DD-PBE0 on r2SCAN geometries gives an interstitial Mo in organosilicate glass (SiCOH) with CH2 making up a quarter of the inter-silicon bridges (net charge 0, mean of per-cell minimum-energy sites) (remark: not checked against measurements; the glass is a bond-switching model; this method may prefer other sites) a solution energy (against a free Mo atom) of -0.34 eV. ωB97M-V//ωB97X-D3(BJ) gives the gas-phase dissociative ionization e⁻ + SbMe2(OiPr) → SbMe2 + OiPr⁺ (rearranged) + 2 e⁻ (remark: not checked against measurements) a thermochemical threshold energy at 0 K of 8.57 eV. r2SCAN+rVV10 gives a short-circuited Mo(110)/ZrO2(001)/Mo(110) capacitor with a polar Pca2_1 film (8 cation planes thick, bcc Mo strained to fit the film, abrupt single-domain model, polarization counted from cubic fluorite, with 1/2 O removed for each outermost cation at its top interface, polarized toward the top interface, planes counted from the interface that the polarization points away from) (remark: not checked against measurements) a density of states at the Fermi level in cation plane 7 of 0.021 per eV per cation and a density of states at the Fermi level in cation plane 8 of 0.23 per eV per cation. DD-PBE0 on HSE06 geometries gives a Ca-for-Al substitution in sapphire (Al2O3) (charge 0, spin 1/2, about C1 symmetry, nucleus: Al with 6 O at 1.84 to 2.00 Å, 1.87 Å from the atom with the most spin) (remark: the isotropic part lacks core polarization) an isotropic ²⁷Al hyperfine coupling a of -11.7 MHz and an axial ²⁷Al hyperfine coupling b (A∥ = a + 2b) of 0.94 MHz. DFT (LDA) gives a parallel bilayer of GaSe-type AlSe on ZrS2 in AbC CaaC stacking (sites lettered from the bottom, anions in capitals, strained to a common lattice) (remark: not checked against measurements) an energy relative to AbC AbbA stacking of 63.07 meV per unit cell, an interlayer spacing between the facing atomic planes of 3.533 Å and an electrostatic potential step (vacuum above minus below) of 236.1 mV. r2SCAN+rVV10 gives the reaction Si-C + HBr → Si-Br + H-C of one molecule with one Si-C bond in amorphous SiOCN with 11% H (modelled as Si40O40N18C10H14) (mean over 3 typical bonds) (remark: this method missed its lab check on reaction energies; the glass is a bond-switching model; many such bonds gave no path) a reaction energy (from the free gas and the empty glass, negative if favourable) of 0.53 eV. HISS gives a vanadium-for-La substitution in hexagonal La2O3 in P-3m1 (net magnetization 0 μB (q = +2), 1 μB (q = +1)) (remark: such values missed their lab check) a vertical emission energy if radiative (electron capture at charge +2) of 1.81 eV and a vertical photoionization energy (electron release from charge +1) of 4.84 eV. r2SCAN+rVV10 predicts that the reaction SiCl3* + H* → SiCl2* + HCl(g) (elimination from an adsorbed fragment; the group's Cl leaves with the other site's H, and its Si atom bonds to that site) at two neighbouring rebonded atoms at a step's foot (Si-SiCl3 and Si-H) on otherwise H-passivated Si(001)-2×1 surface with rebonded SB steps (4.73 nm² surface cell) has a length of the new Si-Si bond in the product of 2.40 Å. r2SCAN+rVV10 predicts that an individual rhodium adatom on the surface of monolayer 1T-PtSe2 (remark: this method missed its lab check on metal adatoms) has an adsorption energy from the free atom (negative if bound) of -3.007 eV. hybrid DFT (HSE06) predicts that a Se-for-N substitution in monoclinic Al7BN8 in Cm (ordered alloy, substitution at a 2a site surrounded by 1 boron and 3 aluminum atoms, on average 1.83 Å away) (remark: this charge state isn't settled) has a distance from the Se atom to its nearest neighbour, B (charge +1) of 2.08 Å, a displacement of the Se atom from the lattice site (charge +1) of 0.07 Å, a distance from the Se atom to its nearest neighbour, B (charge -1) of 2.06 Å and a displacement of the Se atom from the lattice site (charge -1) of 0.02 Å. DFT (r2SCAN) predicts that one impact of a neutral 50 eV Ar atom on β-Si3N4(0001) with 6.0 NH2 and 6.0 NH per nm² (incident along the normal, aimed at a point 0.1 Å from the highest Si atom, on a line that passes 0.52 Å from H 0.9 Å above the top and 0.98 Å from N at the top, slab at 0 K) (remark: not checked against measurements; a longer run might end differently; one trajectory, not a mean) has a lasting energy change (of the relaxed slab and whatever left it, at rest, over the untouched slab and the free projectile) of 5.47 eV. DFT (r2SCAN) predicts that an O atom (bonded to 1 In and 2 Ga; 3.13 Å from the defect) at interstitial H (charge +1; as a hydroxyl; nearest metals Ga at 2.5 Å, Ga at 2.6 Å, In at 2.7 Å, Ga at 3.2 Å and Ga at 3.4 Å) in amorphous In-Ga mixed oxide with a molar In-to-Ga ratio of 1:5 (remark: such values missed their lab check; a learned potential made the glass; includes a lasting rearrangement of the glass) has a quadrupole coupling C_Q of ¹⁷O of 6.49 MHz and a field-gradient asymmetry η of 0.32.